At the DFT-r2SCAN level, O_i near the a-HfO2/a-InGaZn4O7 interface (4.0 Å into the amorphous InGaZn4O7 from interface 2, bonded to 1 O at charge +2, bonded to 4 Zn at charge -2) (remark: one site in one model; a metastable level in HSE06; the glass itself may hold the carrier; the same calculation in HSE06 missed its lab check) shows a (0/-1) charge transition level above the VBM of amorphous InGaZn4O7 of 0.89 eV and a (-1/-2) charge transition level above the VBM of amorphous InGaZn4O7 of 0.72 eV.
At the DFT-HSE06 level, N_O-H complex near the a-Al2O3/a-InGaZn4O7 interface (0.3 Å into the amorphous Al2O3 from interface 1) (remark: one site in one model; a metastable level; the glass itself may hold the carrier; this method missed its lab check) shows a (+2/+1) charge transition level above the VBM of amorphous InGaZn4O7 of 0.96 eV and a (+1/0) charge transition level above the VBM of amorphous InGaZn4O7 of 0.89 eV.